Simulation summary

We ran LAK on trigonal LaYO3 (P3m1) and found that its computed band gap is 4.56 eV.
As measured, AlP (F-43m) has a band gap of 2.45 eV (300 K). When wurtzite AlP (P63mc) is calculated with GW (G₀W₀@PBE), the computed band gap is 2.78 eV.
When half-Heusler DyPtBi is calculated with AM05+U, the computed band gap is 0.00 eV.
We ran DFT (PBEsol) on trigonal Ti3Mo3C2O4 (P-3m1) (on the lattice of Ti3Mo3C2N4) and found that its computed band gap is 0.00 eV.
When tetragonal RhIrAl2 (P4/mmm) (on the lattice of RhCoAl2) is calculated with DFT (LDA), the computed band gap is 0.00 eV.
When a two-dimensional (2D) nanosheet of ordered Hf0.5Zr0.5O2 (+1% uniaxial strain in its plane, at right angles to a shortest lattice vector) is calculated with HSE06@PBE, the computed band gap is 6.48 eV.
We ran PW91 on tetragonal LiLaAg2 (P4/mmm) (+0.8% uniaxial strain along [110]) and found that its computed band gap is 0.00 eV.
When ScGaAl2N4 (P-42m) is calculated with DFT (PBE), the computed band gap is 2.87 eV.
We ran PBE0@PBE on hexagonal ordered Sr0.5Ca0.5O (P-6m2) (+2% uniaxial strain along [1-100]) and found that its computed band gap is 5.62 eV.
When trigonal Cs2TiWI6 (P-3m1) is calculated with DFT (r2SCAN), the computed band gap is 0.00 eV.
When trigonal Ga3P2As (P3m1) is calculated with GW (G₀W₀@PBE), the computed band gap is 1.79 eV.
We ran DFT (r2SCAN) on orthorhombic WMo2ReS8 (Pmm2) (-1.2% uniaxial strain along [010]) and found that its computed band gap is 0.00 eV.